Calculated properties

Crystal  Space group  Case  Method  Remark  Result
tetragonal CsSrH2F  No. 123  +2% biaxial strain in the (001) plane  OFR2  -  strain energy per atom 1.886 meV/atom; average of the two in-plane principal stresses (tension taken as positive) 0.975 GPa
corundum V2O3  -  -2% biaxial strain in the (11-20) plane  GGA-PBEsol  -  net magnetization 0.43 μ_B/atom
W3MoSi8  P4/mmm  -  GGA-PBEsol  -  enthalpy of formation -0.49 eV per atom
In3Te2S2  C2/m  -  HISS  -  volume per atom 26.2 A^3/atom
monoclinic Ni2NbPO7  No. 8  -  HSE  not the ground state  average nearest-neighbor distance at the 4-coordinate Nb site 1.858 Å
rhombohedral NbNi3Si4  No. 146  -  TM  doubtful: it includes the strain energy of another functional's geometry  enthalpy of formation -0.47 eV per atom
Ag2CdGeTe2Se2  C2  -1.5% biaxial strain in the (100) plane  GGA-PBEsol  without LO-TO splitting  ω_max(Γ) 253 1/cm
cubic La2AgSi  No. 225  -  MS0  -  D(E) averaged from about 0.2 eV below to about 0.2 eV above E_F 0.939 states/eV per atom; mean Fermi velocity ⟨v_F⟩ 2.496 10⁵ m/s